DFT results

cadmium tin zinc oxide CdSn2ZnO4 [#6] / SCAN+rVV10 / average volume per atom: 15 Å³/atom
magnesium mercury oxide Mg4HgO5 [#87] / mTASK / CBM effective mass: 0.38 m₀
vanadium zinc aluminum nitride V4ZnAlN2 [#187] / r2SCAN+D3(BJ)-ATM+SOC / electronic density of states near the Fermi level (within about 0.2 eV): 0.598 states/eV per atom
beryllium mercury zinc selenide BeHg2Zn2Se5 [#119] / r2SCAN+rVV10 / E_f: -0.6 eV atom⁻¹
barium calcium indium nitride BaCaIn2N2 [#74], keeping the BaSrIn2N2 lattice / HSE06 / calculated E_gap: 0.0 eV
BS [P-3m1] / rev-vdW-DF2 / relative energy vs. the R3m polymorph: -3.77 meV/atom
Na2InScSeS3 [Pm] / WC / calculated E_gap: 1.0 eV
Al1 Ga1 O6 Si2 [#157] / r2SCAN+D3(BJ)-ATM / m_h* (harmonic average over directions): 0.733 m₀ / maximum zone-centre vibrational frequency of the computational cell: 845.4 cm^-1 / ΔE_mix vs. P-31m GaSiO3 and P-31m AlSiO3: -20.79 meV/atom
TiV2Cr intermetallic [#123] / PBEsol (remark: without LO-TO splitting) / highest phonon wavenumber at q = 0 (without LO–TO splitting): 281 cm^-1
chromium boride CrB3 [#166], keeping the ReB3 lattice / SG4 (remark: doubtful: the average over energy may be far from the value at the Fermi level itself, and can even change the other way) / electronic density of states near the Fermi level (within about 0.2 eV): 0.394 states/eV per atom
TiIr2Ga [Fm-3m] / HSE06 / E_f: -0.9 eV atom⁻¹
Al3 N2 P1 [#157] / r2SCAN / E_f: -1.1 eV atom⁻¹
Hf2Ti2N3 [I4/mmm] / MACE-MPA-0 (machine-learned potential) / isotropic shear modulus μ (Hill approximation): 133.6 GPa / Young's modulus (Voigt–Reuss–Hill average): 335.2 GPa / C11: 475.2 GPa / C12: 134.7 GPa / C13: 131.7 GPa / C33: 330.3 GPa
Zr5Co intermetallic [#123] / EAM (force field) / bulk modulus B_0: 103 GPa
Cl2 I1 Na1 [#166] / LDA (VWN) / m_h* (harmonic average over directions): 1.934 m₀
Ba2 F2 O1 Se2 V2 [#139], +1.5% uniaxial deformation along [100] / HSE06 (remark: not the ground state) / average volume per atom: 20 Å³/atom